DFT results

Calculations on gaseous CuCp(C2H4) (name: (cyclopentadienyl)(ethylene)copper) with ωB97M-V without VV10//ωB97X-D3(BJ) (remark: not checked against measurements) yield a static isotropic electronic polarizability α_iso of 15.6 Å3.
Calculations on gaseous GaMe(OSiH3) (name: methyl(siloxo)gallium) with ωB97M-V without VV10//ωB97X-D3(BJ) (remark: not checked against measurements) yield a static isotropic electronic polarizability α_iso of 11.8 Å3.
With ωB97M-V without VV10//ωB97X-D3(BJ), we obtain for gaseous Zr(NMe2)4 (name: tetrakis(dimethylamido)zirconium (TDMAZ)) (remark: not checked against measurements) a static isotropic electronic polarizability α_iso of 27.8 Å3.
Calculations on gaseous In(NEtMe)3 (name: tris(ethylmethylamido)indium) with ωB97M-V without VV10//ωB97X-D3(BJ) (remark: not checked against measurements) yield a static isotropic electronic polarizability α_iso of 26.5 Å3.
With ωB97M-V without VV10//ωB97X-D3(BJ), we obtain for gaseous CoI3 (name: cobalt triiodide) (remark: not checked against measurements) a static isotropic electronic polarizability α_iso of 24.3 Å3.
Calculations on gaseous Ir(CO)(NO) (name: carbonyl(nitrosyl)iridium) with ωB97M-V without VV10//ωB97X-D3(BJ) (remark: not checked against measurements) yield a static isotropic electronic polarizability α_iso of 10.8 Å3.
Calculations on gaseous SnMe (name: methyltin) with ωB97M-V without VV10//ωB97X-D3(BJ) (remark: not checked against measurements) yield a static isotropic electronic polarizability α_iso of 9.97 Å3.
With ωB97M-V without VV10//ωB97X-D3(BJ), we obtain for gaseous HfBr(NMe2) (name: bromo(dimethylamido)hafnium) (remark: not checked against measurements; the spin-orbit correction may lower a closed shell slightly too much) a static isotropic electronic polarizability α_iso of 18.5 Å3.
With ωB97M-V without VV10//ωB97X-D3(BJ), we obtain for gaseous GaMe(OH2) (name: aqua(methyl)gallium) (remark: not checked against measurements) a static isotropic electronic polarizability α_iso of 9.95 Å3.
With ωB97M-V without VV10//ωB97X-D3(BJ), we obtain for gaseous MnCl(CO)4 (name: tetracarbonylchloromanganese) (remark: not checked against measurements) a static isotropic electronic polarizability α_iso of 15.2 Å3.
Calculations on gaseous Zr(NMe2)2(OH)2 (name: bis(dimethylamido)dihydroxozirconium) with ωB97M-V without VV10//ωB97X-D3(BJ) (remark: not checked against measurements) yield a static isotropic electronic polarizability α_iso of 18.1 Å3.
With ωB97M-V without VV10//ωB97X-D3(BJ), we obtain for gaseous GeHEt2 (name: diethylhydridogermanium) (remark: not checked against measurements) a static isotropic electronic polarizability α_iso of 13.0 Å3.
With ωB97M-V without VV10//ωB97X-D3(BJ), we obtain for gaseous Si(GeH3)F3 (name: trifluoro(germyl)silane) (remark: not checked against measurements) a static isotropic electronic polarizability α_iso of 8.39 Å3.
Calculations on gaseous Ru(acac)2(CO)2 (name: bis(acetylacetonato)dicarbonylruthenium) with ωB97M-V without VV10//ωB97X-D3(BJ) (remark: not checked against measurements) yield a static isotropic electronic polarizability α_iso of 30.7 Å3.
With ωB97M-V without VV10//ωB97X-D3(BJ), we obtain for gaseous BBr3(thf) (name: tribromo(tetrahydrofuran)boron) (remark: not checked against measurements) a static isotropic electronic polarizability α_iso of 19.0 Å3.
With ωB97M-V without VV10//ωB97X-D3(BJ), we obtain for gaseous Zr(NMe2) (name: (dimethylamido)zirconium) (remark: not checked against measurements; a ground state's spin is unsure) a static isotropic electronic polarizability α_iso of 22.6 Å3.